Calculated properties

PET-OMat-S (machine-learned potential) run on ordered BaS0.5Te0.5 [R3m, No. 160] finished: κ_l,avg (300 K) = 1.837 W/m-K, lattice contribution to the thermal conductivity normal to the c axis at 300 K = 1.761 W/m-K, c-axis component of the lattice thermal conductivity tensor at 300 K = 1.990 W/m-K, isotropic average of the lattice thermal conductivity tensor at 300 K in the absence of isotopic disorder = 1.849 W/m-K